DFT results

hybrid DFT (HSE06) predicts that a Si dangling bond (backed by three O) with added H near the interface of SiO2 on Si(001) under 1.5% biaxial compression (3.3 Å into the amorphous SiO2 from interface 2) (remark: one site in one model) has a net spin magnetic moment in charge state 0 of 0.00 μ_B.
hybrid DFT (HSE06) gives the W_Hf–V_S complex in free-standing monolayer 1T-HfS$_{2}$ (remark: such sites, shapes and spins missed their lab check) an overall spin moment when the charge is -2 of 0.0 μ_B, a distance from W to the nearest S atom, charge state q = -2 of 2.38 angstrom and a Bader charge of W for the defect in charge state -2 of 0.99 e.
rev-vdW-DF2 on r²SCAN+rVV10 geometries gives one F atom on free-standing graphene with a four-atom hole (one C and its three neighbours) whose 6 rim atoms each carry one H (at its deepest site) a magnetic moment from the integrated net spin density of 1 μ_B.
hybrid DFT (HSE06) gives a Ga dangling bond with three N back-bonds plus an added F atom near the interface between Si$_{3}$N$_{4}$ and the polar faces of GaN (0.6 Å into the GaN from its (0001) gallium-face interface with Si$_{3}$N$_{4}$ (interface 1)) (remark: one site in one model) a net spin magnetic moment in charge state 0 of 0.00 μ_B, a length of the shortest bond formed by the F atom, with Ga, charge state 0 of 1.817 angstrom and an IAO charge on the fluorine atom (q = 0) of -0.55 e.
hybrid DFT (HSE06) predicts that extra In atom at an interstitial site near the amorphous Al$_{2}$O$_{3}$/amorphous InGaZn$_{4}$O$_{7}$ interface (4.5 Å into the amorphous Al2O3 from interface 2, bonded to 6 O at charge +3, bonded to 1 Al + 1 O at charge +1) (remark: one site in one model) has a net spin magnetic moment in charge state +2 of 1 μ_B, a length of the shortest bond formed by the In atom, with O, charge state +2 of 2.156 angstrom, an IAO charge on the indium atom (q = +2) of 0.99 e and a highest Hirshfeld atomic spin density, on In, q = +2 of 0.44 μ_B.
hybrid DFT (HSE06) predicts that N_O + H near the interface of amorphous HfO$_{2}$ on amorphous InGa$_{3}$Zn$_{2}$O$_{8}$ (0.6 Å deep in a-InGa$_{3}$Zn$_{2}$O$_{8}$, measured from interface 1) (remark: one site in one model; the passivant doesn't stay bonded at the defect) has a net spin magnetic moment in charge state +3 of 1 μ_B and a highest Hirshfeld atomic spin density, on N, q = +3 of 0.60 μ_B.
hybrid DFT (HSE06) gives interstitial O near the interface of Al2O3 on As-terminated In0.5Ga0.5As(001) (8.6 Å into the In0.5Ga0.5As from interface 1, the upper As-terminated (001) face of In0.5Ga0.5As against Al2O3, bonded to 1 As + 1 Ga at charge 0, bonded to 2 Ga + 2 In at charge -2) (remark: one site in one model; its depth differs with its charge) a net spin magnetic moment in charge state -2 of 0.00 μ_B, a length of the shortest bond formed by the O atom, with Ga, charge state -2 of 1.944 angstrom and an IAO charge on the oxygen atom (q = -2) of -0.83 e.
hybrid DFT (HSE06) gives O-vacancy defect near the interface between Al$_{2}$SiO$_{5}$ and GaN(0001) (at 5.0 Å from interface 1 into amorphous Al$_{2}$SiO$_{5}$ (GaN (0001), Ga face, against Al$_{2}$SiO$_{5}$), site bonded to 2 Al plus 1 Si) (remark: one site in one model) a net spin magnetic moment in charge state 0 of 0.00 μ_B and a shortest interatomic distance across the vacant site, Si-Al, for charge state q = 0 of 2.40 angstrom.
hybrid DFT (HSE06) predicts that a regular Hf atom (as a self-trapping site) near the interface of amorphous HfO2 on amorphous In3GaZn2O8 (site in the amorphous HfO$_{2}$ film, 2.4 Å off interface 1, CN = 6 (O)) (remark: one site in one model) has a net spin magnetic moment in charge state 0 of 0.00 μ_B.
hybrid DFT (HSE06) predicts that an O vacancy with added H near the interface of amorphous Al$_{2}$O$_{3}$ on β-Ga$_{2}$O$_{3}$(-201) (6.0 Å on the β-Ga$_{2}$O$_{3}$ side of interface 1) (remark: one site in one model) has a net spin magnetic moment in charge state +1 of 0.00 μ_B, a length of the shortest bond formed by the H atom, with Ga, charge state +1 of 1.654 angstrom and an IAO charge on the hydrogen atom (q = +1) of -0.20 e.
hybrid DFT (HSE06) predicts that interstitial carbon close to the interface of nitridated SiO$_{2}$ on the polar faces of 4H-SiC (0.6 Å into the amorphous SiO2 from interface 2, the C face, (000-1), of 4H-SiC against nitrided SiO2, bonded to 1 C + 3 Si at charge +2, bonded to 1 C + 2 Si at charge -4) (remark: one site in one model; its rebonding leaves an atom further out short of a bond; the defect moves or rebonds away from this site) has a net spin magnetic moment in charge state -2 of 2 μ_B, a d$_{min}$ of the C atom (bond to C, q = -2) of 1.406 angstrom, an IAO charge on the carbon atom (q = -2) of -0.63 e and a highest Hirshfeld atomic spin density, on C, q = -2 of 0.63 μ_B.
hybrid DFT (HSE06) gives Al_Si near the interface of the SiO$_{2}$-capped polar faces of Al$_{0.25}$Ga$_{0.75}$N (5.9 Å into amorphous SiO$_{2}$ from interface 1 (metal-polar Al$_{0.25}$Ga$_{0.75}$N(0001)/SiO$_{2}$), site bonded to 4 O) (remark: one site in one model) a net spin magnetic moment in charge state +1 of 0.00 μ_B, a length of the shortest bond formed by the Al atom, with O, charge state +1 of 1.670 angstrom and an IAO charge on the aluminum atom (q = +1) of 1.47 e.
hybrid DFT (HSE06) predicts that interstitial H near the interface of amorphous Al2O3 on amorphous Si3N4 (1.1 Å into the amorphous Si3N4 from interface 2, bonded to 1 O at charge +1, bonded to 1 Al + 1 Si at charge -1) (remark: one site in one model) has a net spin magnetic moment in charge state -1 of 0.00 μ_B, a length of the shortest bond formed by the H atom, with Al, charge state -1 of 1.603 angstrom and an IAO charge on the hydrogen atom (q = -1) of -0.27 e.
HSE06-D3(BJ) on r²SCAN+rVV10 geometries gives one Ar atom on free-standing graphene with a trivacancy (physisorbed configuration) a magnetic moment from the integrated net spin density of 1 μ_B.
hybrid DFT (HSE06) predicts that a Ge vacancy near the HfO$_{2}$/Ge(001) interface (interface 1: upper (001) face of Ge next to HfO$_{2}$, distance into Ge: 4.7 Å, site coordination: 4 Ge) (remark: one site in one model) has a net spin magnetic moment in charge state -3 of 1 μ_B, a minimum Ge–Ge distance across the vacancy (q = -3) of 3.03 angstrom and a highest Hirshfeld atomic spin density, on Ge, q = -3 of 0.18 μ_B.
DFT (r2SCAN) predicts that one W interstitial in hydrogenated amorphous silicon carbide, a-SiC:H, at 42% H (charge +1 e, most stable site in each amorphous cell, cell-averaged) (remark: the glass is a bond-switching model; an electronic state is unsure) has a spin moment of the whole cell (N↑ − N↓) of 1 μ_B.